DFT results

According to r2SCAN+U, A-site-ordered perovskite LaMn3Cr4O12 has an occupation n_3d per Cr atom of 4.1, an occupied Cr 3d band center relative to the valence band maximum of -2.40 eV, an occupation n_2p per O atom of 5.0 and an occupied O 2p band center relative to the valence band maximum of -3.62 eV.
At the DFT (r2SCAN) level, ScTaC in Pmmn shows an occupation n_3d per Sc atom of 1.8, an occupied Sc 3d band centre relative to EF of -1.80 eV, an occupation n_5d per Ta atom of 3.8, an occupied Ta 5d band centre relative to EF of -3.10 eV, an occupation n_2p per C atom of 3.4 and an occupied C 2p band centre relative to EF of -4.05 eV.
At the DFT (r2SCAN) level, Sc2Cr4Zn3C3 in #15 shows an occupation n_2p per C atom of 3.3 and an occupied C 2p band centre relative to EF of -4.04 eV.
According to DFT (r2SCAN), KAgGaF6 in C2 has an occupation n_3p per K atom of 6.0, an occupied K 3p band center relative to the valence band maximum of -10.36 eV, an occupation n_4d per Ag atom of 9.3, an occupied Ag 4d band center relative to the valence band maximum of -2.34 eV, an occupation n_4s per Ga atom of 0.4 and an occupied Ga 4s band center relative to the valence band maximum of -6.14 eV.
At the DFT (r2SCAN) level, CuMnCrS4 in Imma shows an occupation n_3d per Cu atom of 9.6, an occupied Cu 3d band centre relative to EF of -2.40 eV, an occupation n_3d per Mn atom of 5.2, an occupied Mn 3d band centre relative to EF of -3.84 eV, an occupation n_3d per Cr atom of 4.7 and an occupied Cr 3d band centre relative to EF of -2.56 eV.
According to DFT (r2SCAN), AcPtAl4Si2 in P4/mmm has an occupation n_3p per Al atom of 2.0, an occupied Al 3p band centre relative to EF of -4.60 eV, an occupation n_3p per Si atom of 2.9 and an occupied Si 3p band centre relative to EF of -4.17 eV.
According to r2SCAN+U, Li2UO3 in #65 has an occupation n_6d per U atom of 1.5, an occupied U 6d band center relative to the valence band maximum of -5.24 eV, an occupation n_5f per U atom of 2.8, an occupied U 5f band center relative to the valence band maximum of -1.28 eV, an occupation n_2p per O atom of 4.9 and an occupied O 2p band center relative to the valence band maximum of -4.39 eV.
At the r2SCAN+rVV10 level, C14H40N12O12Pt2 in #2 shows an occupation n_2p per N atom of 3.2, an occupied N 2p band center relative to the valence band maximum of -6.36 eV, an occupation n_1s per H atom of 0.6 and an occupied H 1s band center relative to the valence band maximum of -5.66 eV.
According to r2SCAN+rVV10, YSnOSe2 in #129 has an occupation n_2p per O atom of 4.9, an occupied O 2p band centre relative to EF of -3.34 eV, an occupation n_4p per Se atom of 4.5 and an occupied Se 4p band centre relative to EF of -2.68 eV.
According to DFT (r2SCAN), Nb3TeS in #11 has an occupation n_3p per S atom of 4.5 and an occupied S 3p band centre relative to EF of -5.32 eV.
According to DFT (r2SCAN), ZrFeAs in I4/mmm has an occupation n_4d per Zr atom of 3.3, an occupied Zr 4d band centre relative to EF of -2.88 eV, an occupation n_3d per Fe atom of 6.7, an occupied Fe 3d band centre relative to EF of -2.76 eV, an occupation n_4s per As atom of 1.5 and an occupied As 4s band centre relative to EF of -12.52 eV.
At the DFT (r2SCAN) level, Sr2InTaO6 in C2/m shows an occupation n_5s per In atom of 0.5, an occupied In 5s band center relative to the valence band maximum of -5.19 eV, an occupation n_5p per In atom of 0.7, an occupied In 5p band center relative to the valence band maximum of -3.19 eV, an occupation n_5d per Ta atom of 2.4 and an occupied Ta 5d band center relative to the valence band maximum of -3.22 eV.
At the r2SCAN+rVV10 level, K2AgYbCl6 in #166 shows an occupation n_3p per K atom of 6.0, an occupied K 3p band center relative to the valence band maximum of -13.01 eV, an occupation n_4d per Ag atom of 9.8, an occupied Ag 4d band center relative to the valence band maximum of -1.94 eV, an occupation n_5d per Yb atom of 1.9 and an occupation n_4f per Yb atom of 13.2.
At the DFT (r2SCAN) level, Ba2BiSbO6 in C2/m shows an occupation n_5p per Ba atom of 5.9, an occupied Ba 5p band center relative to the valence band maximum of -11.71 eV, an occupation n_6s per Bi atom of 1.7, an occupied Bi 6s band center relative to the valence band maximum of -8.17 eV, an occupation n_6p per Bi atom of 1.3 and an occupied Bi 6p band center relative to the valence band maximum of -4.72 eV.
At the r2SCAN+rVV10 level, TaNiS3 in P21/m shows an occupation n_3d per Ni atom of 8.7, an occupied Ni 3d band centre relative to EF of -2.03 eV, an occupation n_5d per Ta atom of 3.8, an occupation n_3p per S atom of 4.5 and an occupied S 3p band centre relative to EF of -3.76 eV.
According to DFT (r2SCAN), W2NiIr9 in #123 has an occupation n_5d per W atom of 4.8, an occupied W 5d band centre relative to EF of -4.09 eV, an occupation n_3d per Ni atom of 8.7, an occupied Ni 3d band centre relative to EF of -2.04 eV, an occupation n_5d per Ir atom of 7.9 and an occupied Ir 5d band centre relative to EF of -3.80 eV.